According to binary-encounter-Bethe (BEB) theory on Hartree-Fock orbitals with an ωB97M-V threshold, gaseous AlMe2F (name: fluorodimethylaluminium) (remark: not checked against measurements) has a total electron-impact ionization cross section at 12 eV of 0.230 Å², a total electron-impact ionization cross section at 15 eV of 0.795 Å², a total electron-impact ionization cross section at 20 eV of 2.94 Å², a total electron-impact ionization cross section at 30 eV of 6.09 Å², a total electron-impact ionization cross section at 50 eV of 8.74 Å² and a total electron-impact ionization cross section at 70 eV of 9.36 Å².
According to binary-encounter-Bethe (BEB) theory on Hartree-Fock orbitals with an ωB97M-V threshold, gaseous PO2I (name: iododioxophosphorus) (remark: not checked against measurements) has a total electron-impact ionization cross section at 12 eV of 0.169 Å², a total electron-impact ionization cross section at 15 eV of 1.09 Å², a total electron-impact ionization cross section at 20 eV of 3.04 Å², a total electron-impact ionization cross section at 30 eV of 5.99 Å², a total electron-impact ionization cross section at 50 eV of 8.46 Å² and a total electron-impact ionization cross section at 70 eV of 9.06 Å².
According to binary-encounter-Bethe (BEB) theory on Hartree-Fock orbitals with an ωB97M-V threshold, gaseous BF3(PMe3) (name: trifluoro(trimethylphosphine)boron) (remark: not checked against measurements) has a total electron-impact ionization cross section at 12 eV of 0.198 Å², a total electron-impact ionization cross section at 15 eV of 0.645 Å², a total electron-impact ionization cross section at 20 eV of 2.96 Å², a total electron-impact ionization cross section at 30 eV of 7.91 Å², a total electron-impact ionization cross section at 50 eV of 12.8 Å² and a total electron-impact ionization cross section at 70 eV of 14.5 Å².
According to binary-encounter-Bethe (BEB) theory on Hartree-Fock orbitals with an ωB97M-V threshold, gaseous GaH3 (name: gallium trihydride) (remark: not checked against measurements) has a total electron-impact ionization cross section at 12 eV of 0.175 Å², a total electron-impact ionization cross section at 15 eV of 0.919 Å², a total electron-impact ionization cross section at 20 eV of 2.06 Å², a total electron-impact ionization cross section at 30 eV of 3.44 Å², a total electron-impact ionization cross section at 50 eV of 4.39 Å² and a total electron-impact ionization cross section at 70 eV of 4.50 Å².
According to binary-encounter-Bethe (BEB) theory on Hartree-Fock orbitals with an ωB97M-V threshold, gaseous AlHBr2 (name: dibromohydridoaluminium) (remark: not checked against measurements) has a total electron-impact ionization cross section at 12 eV of 0.234 Å², a total electron-impact ionization cross section at 15 eV of 2.04 Å², a total electron-impact ionization cross section at 20 eV of 5.09 Å², a total electron-impact ionization cross section at 30 eV of 8.58 Å², a total electron-impact ionization cross section at 50 eV of 10.8 Å² and a total electron-impact ionization cross section at 70 eV of 10.9 Å².
At the binary-encounter-Bethe (BEB) theory on Hartree-Fock orbitals with an ωB97M-V threshold level, gaseous W(iPr)F5 (name: pentafluoro(isopropyl)tungsten) (remark: not checked against measurements; Hartree-Fock's electronic state may differ from DFT's) shows a total electron-impact ionization cross section at 12 eV of 0.123 Å², a total electron-impact ionization cross section at 15 eV of 0.483 Å², a total electron-impact ionization cross section at 20 eV of 2.28 Å², a total electron-impact ionization cross section at 30 eV of 7.11 Å², a total electron-impact ionization cross section at 50 eV of 12.3 Å² and a total electron-impact ionization cross section at 70 eV of 14.2 Å².
At the binary-encounter-Bethe (BEB) theory on Hartree-Fock orbitals with an ωB97M-V threshold level, gaseous SH (name: sulfanyl radical) (remark: not checked against measurements) shows a total electron-impact ionization cross section at 12 eV of 0.214 Å², a total electron-impact ionization cross section at 15 eV of 0.777 Å², a total electron-impact ionization cross section at 20 eV of 1.84 Å², a total electron-impact ionization cross section at 30 eV of 3.11 Å², a total electron-impact ionization cross section at 50 eV of 3.98 Å² and a total electron-impact ionization cross section at 70 eV of 4.03 Å².
According to binary-encounter-Bethe (BEB) theory on Hartree-Fock orbitals with an ωB97M-V threshold, gaseous IrOF2 (name: difluorooxoiridium) (remark: not checked against measurements; Hartree-Fock's electronic state may differ from DFT's) has a total electron-impact ionization cross section at 12 eV of 0.0465 Å², a total electron-impact ionization cross section at 15 eV of 0.319 Å², a total electron-impact ionization cross section at 20 eV of 1.24 Å², a total electron-impact ionization cross section at 30 eV of 3.57 Å², a total electron-impact ionization cross section at 50 eV of 5.98 Å² and a total electron-impact ionization cross section at 70 eV of 6.94 Å².
According to binary-encounter-Bethe (BEB) theory on Hartree-Fock orbitals with an ωB97M-V threshold, gaseous Si(OH)2(OMe)2 (name: dihydroxydimethoxysilane) (remark: not checked against measurements) has a total electron-impact ionization cross section at 12 eV of 0.107 Å², a total electron-impact ionization cross section at 15 eV of 0.771 Å², a total electron-impact ionization cross section at 20 eV of 3.15 Å², a total electron-impact ionization cross section at 30 eV of 7.71 Å², a total electron-impact ionization cross section at 50 eV of 12.2 Å² and a total electron-impact ionization cross section at 70 eV of 13.6 Å².
At the binary-encounter-Bethe (BEB) theory on Hartree-Fock orbitals with an ωB97M-V threshold level, gaseous HOBr (name: hypobromous acid) (remark: not checked against measurements) shows a total electron-impact ionization cross section at 12 eV of 0.201 Å², a total electron-impact ionization cross section at 15 eV of 0.883 Å², a total electron-impact ionization cross section at 20 eV of 2.10 Å², a total electron-impact ionization cross section at 30 eV of 3.84 Å², a total electron-impact ionization cross section at 50 eV of 5.29 Å² and a total electron-impact ionization cross section at 70 eV of 5.62 Å².
At the binary-encounter-Bethe (BEB) theory on Hartree-Fock orbitals with an ωB97M-V threshold level, gaseous IrOCl2 (name: dichlorooxoiridium) (remark: not checked against measurements; its ionization threshold is unsure; Hartree-Fock's electronic state may differ from DFT's) shows a total electron-impact ionization cross section at 12 eV of 0.117 Å², a total electron-impact ionization cross section at 15 eV of 0.954 Å², a total electron-impact ionization cross section at 20 eV of 3.41 Å², a total electron-impact ionization cross section at 30 eV of 7.14 Å², a total electron-impact ionization cross section at 50 eV of 10.4 Å² and a total electron-impact ionization cross section at 70 eV of 11.3 Å².
According to binary-encounter-Bethe (BEB) theory on Hartree-Fock orbitals with an ωB97M-V threshold, gaseous HCOCl (name: formyl chloride) (remark: not checked against measurements) has a total electron-impact ionization cross section at 12 eV of 0.0291 Å², a total electron-impact ionization cross section at 15 eV of 0.527 Å², a total electron-impact ionization cross section at 20 eV of 1.69 Å², a total electron-impact ionization cross section at 30 eV of 3.69 Å², a total electron-impact ionization cross section at 50 eV of 5.55 Å² and a total electron-impact ionization cross section at 70 eV of 6.10 Å².
At the binary-encounter-Bethe (BEB) theory on Hartree-Fock orbitals with an ωB97M-V threshold level, gaseous P(CF3)2 (name: bis(trifluoromethyl)phosphorus) (remark: not checked against measurements) shows a total electron-impact ionization cross section at 12 eV of 0.103 Å², a total electron-impact ionization cross section at 15 eV of 0.480 Å², a total electron-impact ionization cross section at 20 eV of 1.41 Å², a total electron-impact ionization cross section at 30 eV of 4.46 Å², a total electron-impact ionization cross section at 50 eV of 8.23 Å² and a total electron-impact ionization cross section at 70 eV of 9.88 Å².
At the binary-encounter-Bethe (BEB) theory on Hartree-Fock orbitals with an ωB97M-V threshold level, gaseous HfF4(NMe3) (name: tetrafluoro(trimethylamine)hafnium) (remark: not checked against measurements; Hartree-Fock's electronic state may differ from DFT's) shows a total electron-impact ionization cross section at 12 eV of 0.105 Å², a total electron-impact ionization cross section at 15 eV of 0.399 Å², a total electron-impact ionization cross section at 20 eV of 2.67 Å², a total electron-impact ionization cross section at 30 eV of 7.93 Å², a total electron-impact ionization cross section at 50 eV of 13.3 Å² and a total electron-impact ionization cross section at 70 eV of 15.4 Å².
According to binary-encounter-Bethe (BEB) theory on Hartree-Fock orbitals with an ωB97M-V threshold, gaseous ZnEt(OH) (name: ethyl(hydroxo)zinc) (remark: not checked against measurements) has a total electron-impact ionization cross section at 12 eV of 0.262 Å², a total electron-impact ionization cross section at 15 eV of 1.10 Å², a total electron-impact ionization cross section at 20 eV of 3.13 Å², a total electron-impact ionization cross section at 30 eV of 6.21 Å², a total electron-impact ionization cross section at 50 eV of 9.03 Å² and a total electron-impact ionization cross section at 70 eV of 9.84 Å².
According to binary-encounter-Bethe (BEB) theory on Hartree-Fock orbitals with an ωB97M-V threshold, gaseous GeMe2F2 (name: difluorodimethylgermane) (remark: not checked against measurements) has a total electron-impact ionization cross section at 12 eV of 0.0665 Å², a total electron-impact ionization cross section at 15 eV of 0.386 Å², a total electron-impact ionization cross section at 20 eV of 2.05 Å², a total electron-impact ionization cross section at 30 eV of 5.36 Å², a total electron-impact ionization cross section at 50 eV of 8.56 Å² and a total electron-impact ionization cross section at 70 eV of 9.58 Å².